DFT results

[DFT-PBEsol] rhombohedral Au3Mg4As(10-10) slab (space group R-3m), 5.3 Å thick: nearest-neighbor distance averaged over all atoms = 2.709 angstrom, geometric slab thickness excluding atomic radii = 3.924 angstrom, shortest interatomic distance = 2.654 angstrom
[r²SCAN+D3(BJ)] WSSe (space group Pnnm), sheet, 3 layers: nearest-neighbor distance averaged over all atoms = 2.444 angstrom, vertical distance between the top and bottom atoms = 16.29 angstrom, mean interlayer spacing ⟨d⟩ = 6.428 angstrom
[DFT-r2SCAN] tetragonal Al3Ti2(100) slab (space group I4/mmm), 4.2 Å thick: nearest-neighbor distance averaged over all atoms = 2.691 angstrom, geometric slab thickness excluding atomic radii = 2.739 angstrom, shortest interatomic distance = 2.538 angstrom
[DFT-r2SCAN] hexagonal Al3Co(0001) slab (space group P63/mmc), 11.2 Å thick: nearest-neighbor distance averaged over all atoms = 2.424 angstrom, geometric slab thickness excluding atomic radii = 9.944 angstrom, shortest interatomic distance = 2.376 angstrom